First-principles data

HfZr3Re8 in P3m1; vdW-DF-C09 (remark: doubtful: it includes the strain energy of another functional's geometry); enthalpy of formation -0.35 eV/atom
ordered PbZr0.75Ti0.25O3 in Cm, S substitutional on O (site 2 of 7), with 4.17% sulfur; GW (G0W0 from r2SCAN); calculated maximum gap around the Fermi energy 3.004 eV; calculated highest occupied to lowest unoccupied eigenvalue gap 3.004 eV
Pd1 Pt5 Se12 in C2/m, neutral Pt self-interstitial, vs. pure elements, 36 atoms/cell; rVV10; ΔEf 1.17 eV
Co2 Si3 Ti2 Zr1 in Cmcm; r2SCAN+rVV10; density of states within about 0.4 eV of the Fermi energy 0.726 states/eV per atom